amorphous InGaZnO4 with 6.9 OH per nm², O atom (bonded to H and C; accepting an H bond from O, donating an H bond to O) of intact adsorbed HCOOH, coverage 0.86 per nm² / r²SCAN ΔSCF on r²SCAN+rVV10 geometries (remark: its lab check passed, but had no case like this; one small patch, and a learned potential made the glass; the surface is metastable, as it has a lower form) / core-level O 1s binding energy (from the vacuum level of the adsorbate-free surface, calibrated to one measured line): 538.25 eV / core-level O 1s binding-energy shift (relative to the substrate's own line): 3.70 eV / initial-state part of the O 1s shift (relative to the substrate's own line): 2.07 eV / final-state (screening) part of the O 1s shift (relative to the substrate's own line): 1.63 eV
wurtzite GaN (space group P6₃mc), La replacing Ga, electrically neutral / DFT (r2SCAN) / distance from La to N (the 3 nearest N): 2.29 Å / stretching force constant between La and N (the 3 nearest N): 8.7 eV/Å² / distance from La to N (the 4th nearest N): 2.31 Å / stretching force constant between La and N (the 4th nearest N): 7.8 eV/Å²
bare Mo(110), tetrakis(dimethylamido)titanium adsorbed, 1.12 nm² cell / transition-state theory on r²SCAN+rVV10 / Arrhenius activation energy of molecular desorption (250 °C): 3.52 eV / log10 of the prefactor of molecular desorption in s⁻¹ (250 °C): 23.3 / log10 of the rate constant of molecular desorption in s⁻¹ (150 °C): -18.6 / log10 of the rate constant of molecular desorption in s⁻¹ (250 °C): -10.5 / log10 of the rate constant of molecular desorption in s⁻¹ (350 °C): -5.1 / log10 of the rate constant of molecular desorption in s⁻¹ (450 °C): -1.2
gaseous TaCl4(OCH2CF3), name: tetrachloro(2,2,2-trifluoroethoxo)tantalum / binary-encounter-Bethe (BEB) theory on Hartree-Fock orbitals with an ωB97M-V threshold (remark: not checked against measurements; Hartree-Fock's electronic state may differ from DFT's) / total electron-impact ionization cross section at 12 eV: 0.108 Å² / total electron-impact ionization cross section at 15 eV: 1.30 Å² / total electron-impact ionization cross section at 20 eV: 5.57 Å² / total electron-impact ionization cross section at 30 eV: 12.7 Å² / total electron-impact ionization cross section at 50 eV: 19.5 Å² / total electron-impact ionization cross section at 70 eV: 21.6 Å²